K₂TiSnO₆ (P4mm) by DFT (LDA) → density of states within about 0.4 eV of the Fermi energy 0.926 states/eV per atom, maximum site-projected spin moment 0.000 μB
Si₃GeS₈ (I4̄2m) by r2SCAN+D3(BJ) → ρ 2.716 g/cm³, mean distance to the closest neighbouring atom 2.150 Å, lattice parameter a 4.785 Å, unit-cell edge length c 22.08 Å, average distance between Ge and its 4 nearest neighbours 2.231 Å, average distance between Si and its 4 nearest neighbours 2.145 Å
Ta₂Co₂Al (P4/mbm) by DFT (LDA) → density of states within about 0.2 eV of the Fermi energy 0.616 states/eV per atom
MnFePdNi (P3m1) by MACE-MPA-0 (machine-learned potential) → ΔH_f 0.07 eV/atom